FeMnF₅ [P2₁/c] was studied in r²SCAN+U, where its volume per atom equals 13 A^3/atom.
Nb₂Zn₂Se₅ [P2₁/c] was studied in r²SCAN+rVV10, where its formation energy from the elements equals -0.9 eV/atom.
TaRe2C2 [P-3m1] was studied in r²SCAN, where its magnetic moment per atom equals 0.0 μ_B/atom.
ScFe₃O₆ [R3̄] was studied in HSE06, where its calculated band gap equals 3.5 eV.